Task: estimate the PBEsol on HSE06 bands+SOC result for AlB$_{3}$N$_{4}$ (#8) (+0.8% strain applied along the [100] axis).
Answer: electron mobility along the stress direction at 300 K 63.49 cm²/Vs

Task: estimate the PBEsol on HSE06 bands+SOC result for BGaP$_{2}$ (#115) (+1.6% strain applied along the [100] axis) (remark: doubtful).
Answer: electron mobility along the stress direction at 300 K 820.9 cm²/Vs, μ$_{p}$ at 300 K (isotropic average) 776.0 cm²/Vs, μ$_{h}$ along the stress axis at 300 K 133.2 cm²/Vs and 300 K mobility of holes averaged over directions perpendicular to the stress 1097 cm²/Vs